{"compound": "RbPbIO₆", "space_group": "#182", "system": "(101̄2) surface plane, O-terminated, with O and 2 O beneath", "method": "r2SCAN", "γ_surf [J m⁻²]": 0.60}